First-principles data

Ga3O14SbSi2Sr3 [P321] was studied in SevenNet-l3i5 (machine-learned potential), where its shear modulus (VRH average) equals 43.82 GPa, its Young's modulus (Voigt–Reuss–Hill average) equals 114.3 GPa, its elastic constant C11 equals 143.1 GPa, its elastic constant C12 equals 65.75 GPa, its elastic constant C13 equals 70.44 GPa and its elastic constant C33 equals 185.4 GPa. Within DFT-r2SCAN, CuGaO6Sn2 [R3] is found to have a formation enthalpy of -1.58 eV/atom. Mg5PdCu4 [P4/mmm] was studied in SOGGA, where its DOS near E_F (about ±0.2 eV) equals 0.345 states/eV per atom. Ag5In2Sn2(010) [P-1] (5.1 Å film) was studied in HISS (remark: doubtful: it includes the strain energy of another functional's geometry), where its surface energy σ equals 0.54 J/m2. The (010) surface of In2Ga2N3As [Cm] (3.4 Å film) was studied in DFT-HSE06 (remark: doubtful: it includes the strain energy of another functional's geometry), where its surface energy σ equals 0.40 J/m2. A neutral Mn interstitial in Na2MnSiO4 [Pc] (32-atom cell, from the pure elements) was studied in r2SCAN+rVV10 (remark: doubtful: it includes the strain energy of another functional's geometry), where its E_form equals 4.29 eV. Within DFT-r2SCAN, neutral In on the K site in As2InK2Na [C2/c] (24-atom cell) is found to have a mean radial displacement of the defect's first coordination shell (positive outward) of -0.045 Å and a largest displacement magnitude among host-lattice atoms of 0.241 Å. Y3Ag2Si4 [C2/m] was studied in DFT-HSE06, where its computed energy gap equals 0.00 eV. Within MACE-MPA-0 (machine-learned potential), AgCu3Rh3 [Cmcm] is found to have an incompressibility of 148 GPa. Within DFT-HSE06, NbNiSi2Ta [Cm] is found to have a DOS near E_F (about ±0.4 eV) of 0.208 states/eV per atom, a shear modulus (VRH average) of 141.0 GPa, a Young's modulus (Voigt–Reuss–Hill average) of 350.6 GPa, a Hill-averaged Poisson ratio of 0.243, a polycrystalline longitudinal sound velocity of 6.701 km/s and a v_t (polycrystal) of 3.905 km/s. A thin (110)-oriented layer of Ga2Pd2PtRh (about 7 Å thick (on the ordered crystal's own axes), with Sn for the outermost Ga) was studied in SG4, where its work function equals 4.49 eV. Substitutional P on the Sb site in SbSnTe3 [P2_1/m] (1 in 8) was studied in DFT (LDA), where its DOS near E_F (about ±0.4 eV) equals 0.419 states/eV per atom. Cu6Pt [R-3] was studied in DFT-HSE06 (remark: doubtful: it includes the strain energy of another functional's geometry), where its formation enthalpy equals -0.10 eV/atom. Substitutional S on the N site (next to 3 Al and 1 Ga) in Al3GaN2P2 [Cm] (1 in 8) was studied in DFT-HSE06, where its computed electronic gap between occupied and empty levels equals 0.000 eV. AgBi2CuIn12 [I4/mmm] was studied in GAM, where its formation enthalpy equals 0.05 eV/atom. Within SCAN, Ti2PdSi2 [P4/mbm] is found to have a DOS near E_F (about ±0.4 eV) of 0.529 states/eV per atom. In4S3Se5 [Cm] was studied in HSE06+D3(BJ), where its E_mix (ref. InSe2 and InS2, both C2/m) equals 12.98 meV per atom. Within vdW-DF-cx, Sn2Ge4TeS5 [Pm] (remark: doubtful: it includes the strain energy of another functional's geometry) is found to have an E_mix (ref. SnGe2Te3 and SnGe2S3, both P21/m) of 28.32 meV per atom. Within PET-MAD-S 1.6 (machine-learned potential), Na2AgCl3 [I4/mmm] is found to have an elastic constant C44 of 11.19 GPa, a Hill-averaged Poisson ratio of 0.316, a polycrystalline longitudinal sound velocity of 4.053 km/s, a v_t (polycrystal) of 2.101 km/s and a Debye temperature from elastic constants of 250.5 K. Cu2Mg2Sc [P-1] was studied in DFT-HSE06 (remark: doubtful: the cells may differ in a second way, such as a distortion that only some of them made, so their differences needn't come from the stated change), where its DOS near E_F (about ±0.4 eV) equals 0.456 states/eV per atom. Pb substituting for Sb in Y6FeSb2 [P-62m] (1 in 6) was studied in HSE12s (remark: doubtful: the cells may be in different spin or electronic states, so their differences needn't come from the stated change), where its DOS near E_F (about ±0.4 eV) equals 0.521 states/eV per atom, its spin polarisation near the Fermi level equals 0.67 %, its total spin magnetic moment of the cell equals 6.613 μB and its maximum local spin moment equals 3.546 μB. Within r2SCAN+D3(BJ), a neutral Se vacancy (site 2 of 5) in Hf4S2Se5Te [Pm] (48-atom cell, from the pure elements) (remark: doubtful) is found to have an E_form of 3.90 eV. A neutral Mg vacancy in Cd3MgS2Se2 [R3m] (32-atom cell) was studied in PBE0-1/3, where its computed largest gap near E_F equals 1.785 eV, its computed electronic gap between occupied and empty levels equals 0.920 eV, its total spin magnetic moment of the cell equals 2 μB and its maximum local spin moment equals 0.456 μB. Within DFT-PBEsol, the (010) surface of GaAl2Sb3 [Cc] (19.5 Å film) is found to have a surface energy σ of 0.60 J/m2.